First-principles data

Q: What does PBEsol give for the (0001) surface of hcp Rh [P63/mmc] (19.5 Å film)?
A: The surface formation energy is 2.35 J/m^2.

Q: What does r2SCAN give for the PbZnS₂(010) surface [Cm, monoclinic] (t_film = 7.5 Å) (remark: doubtful: it includes the strain energy of another functional's geometry)?
A: The surface formation energy is -0.03 J/m^2.

Task: estimate the PBE result for the (010) surface of PtPdSi2 [Pmc21] (12.2 Å film).
Answer: surface formation energy 1.88 J/m^2

Q: What does optB88-vdW give for the CaC2-type lanthanum dicarbide(110) surface (t_film = 16.5 Å) (remark: doubtful: it includes the strain energy of another functional's geometry)?
A: The surface formation energy is 0.86 J/m^2.

Task: estimate the PBE result for the Sn₂PbS₃(101̄0) surface [P3̄m1, trigonal] (t_film = 7.2 Å).
Answer: surface formation energy 0.22 J/m^2

Task: estimate the SevenNet-0 (machine-learned potential) result for the 2H-calcium digermanide(101̄0) surface (t_film = 6.9 Å).
Answer: surface formation energy 0.64 J/m^2

Q: What does r2SCAN give for the HfSn₂(0001) surface [P6₂22, hexagonal] (t_film = 5.1 Å) (remark: doubtful: it includes the strain energy of another functional's geometry)?
A: The surface formation energy is 1.15 J/m^2.

Task: estimate the PBEsol result for the TaNb₃N₄(100) surface [Imm2, orthorhombic] (t_film = 5.9 Å).
Answer: surface formation energy 3.23 J/m^2

Q: What does PBEsol give for the KInS₂(110) surface [I4̄2d, tetragonal] (t_film = 5.1 Å)?
A: The surface formation energy is 0.20 J/m^2.

Q: What does PET-MAD-S 1.6 (machine-learned potential) give for the (110) surface of W [Im-3m] (4.5 Å film)?
A: The surface formation energy is 3.47 J/m^2.
Experiment gives W (Im-3m) a mean surface energy of 3 J/m².

Task: estimate the PBEsol result for the CdZnS₂(112̄0) surface [P3m1, trigonal] (t_film = 5.9 Å).
Answer: surface formation energy 0.41 J/m^2

Q: What does PBEsol give for the NiFe(101̄0) surface [R3̄m, rhombohedral] (t_film = 5.0 Å)?
A: The surface formation energy is 2.63 J/m^2.

Task: estimate the r2SCAN result for the (11-20) surface of NiAs-type CrTe [P63/mmc] (8.1 Å film) (remark: doubtful: it includes the strain energy of another functional's geometry).
Answer: surface formation energy 0.44 J/m^2

Q: What does PBE give for the copper indium sulfide(112̄0) surface [P6₃/mmc, hexagonal] (t_film = 9.8 Å)?
A: The surface formation energy is 0.30 J/m^2.

Task: estimate the PW91 result for the (11-20) surface of NbMoN2 [P-6m2] (8.8 Å film) (remark: doubtful: it includes the strain energy of another functional's geometry).
Answer: surface formation energy 1.74 J/m^2

Task: estimate the revPBE result for the LaFeSi(100) surface [P4/nmm, tetragonal] (t_film = 8.1 Å) (remark: doubtful: it includes the strain energy of another functional's geometry).
Answer: surface formation energy 1.23 J/m^2

Q: What does PET-MAD-S 1.6 (machine-learned potential) give for the (10-10) surface of Al6As5P [P31m] (18.1 Å film)?
A: The surface formation energy is 0.78 J/m^2.

Task: estimate the PBEsol result for the LaCuCoGe₂(100) surface [I4̄m2, tetragonal] (t_film = 6.2 Å).
Answer: surface formation energy 1.46 J/m^2

Q: What does BKS (force field) give for the α-cristobalite silica(100) surface [P4₁2₁2, tetragonal] (t_film = 4.9 Å)?
A: The surface formation energy is 1.91 J/m^2.
Experimentally, SiO2 (phase not stated) has a mean surface energy of 0.2577 J/m² (powder, filler surface in air, sum of dispersion and polar components, gravimetric wetting measurement).

Task: estimate the MACE-MPA-0 (machine-learned potential) result for the GaAlNAs(112̄0) surface [P3m1, trigonal] (t_film = 3.6 Å).
Answer: surface formation energy 0.28 J/m^2

Task: estimate the PBEsol result for the (100) surface of ZnO [P42/mnm] (8.3 Å film).
Answer: surface formation energy 0.67 J/m^2

Q: What does MACE-MPA-0 (machine-learned potential) give for the CoPt₂Ni(110) surface [Pmmm, orthorhombic] (t_film = 8.7 Å)?
A: The surface formation energy is 1.77 J/m^2.

Task: estimate the r2SCAN result for the RuCoSi₂(100) surface [P2₁, monoclinic] (t_film = 13.8 Å) (remark: doubtful: it includes the strain energy of another functional's geometry).
Answer: surface formation energy 2.73 J/m^2

Q: What does PBEsol give for the tetragonal magnesium hydride(100) surface (t_film = 6.7 Å)?
A: The surface formation energy is 0.65 J/m^2.